low-density amorphous InGaZnO₄ (5.53 g/cm³), Ga atom (neighbours O at 1.82, 1.84 and 1.87 Å; H at 1.62 Å; nearest metal Ga at 3.06 Å; 1.62 Å from the defect) at an O vacancy holding two H (charge +2; as one H on metal and a hydroxyl; the missing O was bonded to 3 In and 1 Ga; nearest metals Ga at 1.9 Å, In at 2.3 Å, In at 2.4 Å, In at 2.6 Å and In at 3.5 Å) by LAK on r²SCAN geometries (remark: such values missed their lab check; a learned potential made the glass; includes a lasting rearrangement of the glass) → quadrupole coupling C_Q of ⁷¹Ga 7.5 MHz, field-gradient asymmetry η 0.50
non-crystalline Al₂O₃ with 7.2 surface OH groups per square nanometer, reaction [C4H9O3P]H* + Ru(EtCp)2 → [C4H9O3P]Ru(EtCp)* + EtCpH (Ru(EtCp)2 = bis(ethylcyclopentadienyl)ruthenium) at a full inhibitor layer of butylphosphonic acid (bound by BuPO3H2 + OH* → PC4H10O3* + H2O; 5.4 per nm²), 1.11 nm² supercell by HSE06-D3(BJ)//r²SCAN+rVV10 (remark: not checked against measurements; one patch of a glass that a learned potential made; the reference layer relaxed to a lower form; the slab has a lower form) → reaction energy (from the separated reactants to the adsorbed products) 2.78 eV
wz-AlN with a cation-site Gd concentration of 41.7%, stress-free, single Al₂₈Gd₂₀N₄₈ special quasirandom structure, collective polarization reversal through the hexagonal-BN-like intermediate by PBEsol (remark: not checked against measurements) → switching barrier 167.0 meV per formula unit, energy of the reversed state relative to the start, with the dopants left in place -8.4 meV per formula unit
SiI₂* → SiI* + I* on the (100) surface of CoSi by non-spin-polarized r²SCAN+rVV10//rev-vdW-DF2 in VASP (remark: the same calculation in rev-vdW-DF2 missed its lab check; these minima needn't be the lowest) → forward barrier from the local minimum just before the transition state 0.254 eV, reverse barrier from the local minimum just after the transition state 0.081 eV
gas-phase ligand exchange Ru(C2H5)Cp(CO)2 + AlH(CH3)2 → RuHCp(CO)2 + Al(C2H5)(CH3)2 by ωB97M-V//ωB97X-D3(BJ) (remark: not checked against measurements) → activation enthalpy at 298 K (from separated reactants, singlet path) 107.3 kJ/mol
tetragonal (P42/nmc) HfO2 with La on 3.12% of the cation sites, Sc on 3.12% of the cation sites and compensating vacancies on 1.56% of the O sites, stress-free, one quasi-random Hf30LaScO63 cell by PBEsol (remark: the same calculation in r2SCAN+rVV10 missed its lab check; the tetragonal cell is distorted, and is tetragonal only on average) → mean static permittivity (at fixed strain) 32.4, lowest principal static permittivity (at fixed strain) 24.9, middle principal static permittivity (at fixed strain) 33.9, highest principal static permittivity (at fixed strain) 38.4
single interstitial Nb atom in a-TiN, relaxed from the largest voids, site-averaged by r2SCAN (remark: a learned potential made the glass) → Bader charge of Nb (at rest) 1.32 e, Bader volume of Nb (at rest) 13.8 Å³, magnetic moment of Nb (at rest) 0.0 μB, distance from Nb to its nearest atom (at rest) 2.05 Å
loss of one O atom from adsorbed MoO₂Br₂ to the Mo(110) surface, leaving MoOBr₂* and O*, at a silicon precoverage of 10.7 atoms per nm², surface cell area 1.12 nm² by harmonic transition-state theory on r²SCAN+rVV10//rev-vdW-DF2 (remark: the same calculation in rev-vdW-DF2 missed its lab check on clean surfaces' barriers; the barrier may be far too high, as the path may not begin at the reactant's lowest pose; only an estimate, as no saddle converged; may be too fast, as any rise to the separated fragments isn't counted) → log10 of the reaction probability per collision from the gas (300 °C) 0.0
Mg-doped polar orthorhombic Hf₀.₅Zr₀.₅O₂ (Pca2₁) with Mg on 3.12% of cation sites and charge-compensating vacancies on 1.56% of O sites, on a (001) polar-phase template at 0% epitaxial strain, in its own energetically favored orientation, one Zr₁₆Hf₁₅MgO₆₃ quasirandom configuration by HSE06 on r²SCAN+rVV10 geometries (remark: not checked against measurements) → energy relative to the polar Pca21 film 0.0 meV per formula unit
initially bare (110) surface of rutile TiO₂ after exchanging 2.6 oxygen atoms per square nanometer for 2 fluorine atoms apiece, reaction O(surface) + 2 HF(g) → 2 F(surface) + H2O(g), 1.15 nm² surface cell by RPBE//r²SCAN+rVV10 (remark: not checked against measurements; sensitive to the slab's thickness) → mean reaction energy (from zero up to this coverage) -1.28 eV, mean reaction energy (from 1.7 per nm² up to this coverage) -0.96 eV
aqueous conversion of [Pb(NH3)4(H2O)]²⁺ (roughly square pyramidal, singlet) to [Pb(NH3)4]²⁺ (seesaw, singlet), mass-balanced with liquid-phase water by LC-ωPBE-D3(BJ)/SMD//B3LYP-D4 with no outer waters (remark: not checked against measurements) → standard Gibbs energy change at 25 °C -8.6 kJ/mol
wz-Al₀.₆₇Sc₀.₃₃N with a cation-site In concentration of 4.17%, stress-free, single Al₃₀Sc₁₆In₂N₄₈ special quasirandom structure, collective polarization reversal through the hexagonal-BN-like intermediate by r²SCAN+rVV10 → mean travel of the anions relative to the cations 1.068 Å, effective charge of an anion over its travel -3.02 e
CN(ads) on tetragonal MoSi₂(112), Si termination, surface cell area 1.24 nm² by optB88-vdW//rev-vdW-DF2 (remark: not checked against measurements; the surface itself rearranges; at best metastable in rev-vdW-DF2; may be far too high, as forms that rebuild the surface were set aside) → mean formation energy per adsorbate (14.5 per nm², against CH4(g), NH3(g) and H2(g)) 2.69 eV
Ru(0001), with a quarter layer of O in hcp hollows (2×2), C atom (bonded to 3 H and Si; C-Si 1.90 Å) of intact adsorbed SiMe4, coverage 0.99 per nm² by PBEsol ΔSCF on r²SCAN+rVV10 geometries (remark: its lab check passed, but had no case like this) → core-level C 1s binding energy (from the Fermi level, calibrated to one measured line) 283.46 eV
reaction TiCpCl* → Ti(Cp)* + Cl* on Al-terminated Al3Ti(110) by harmonic transition-state theory on r²SCAN+rVV10//rev-vdW-DF2 (remark: the same calculation in rev-vdW-DF2 missed its lab check on barriers; may include the slab's own magnetism) → log10 of the forward rate constant in s⁻¹ (200 °C) 10.7, log10 of the forward rate constant in s⁻¹ (300 °C) 11.1, log10 of the forward rate constant in s⁻¹ (400 °C) 11.3, log10 of the backward rate constant in s⁻¹ (300 °C, per site at unit coverages) 10.0
wet-etch step in which aqueous OH⁻ breaks the Zr-O bond of the ZrO₂ cluster model Zr(OH)₂F-OZr(OH)₃, with 3 extra water molecules treated explicitly, 1 mol L⁻¹ etchant, via hydrolysis by ωB97M-V/SMD//B3LYP-D4 (remark: this method missed its lab check; includes the metal's uptake of water; the metal may hold too few waters; forms with a further bridge, which can be much lower, were left out) → electronic energy of the reactant complex relative to the separated reactants -194.4 kJ/mol, electronic energy of the transition state relative to the separated reactants (Zr-O breaks) -147.3 kJ/mol, electronic energy of the product complex relative to the separated reactants -165.3 kJ/mol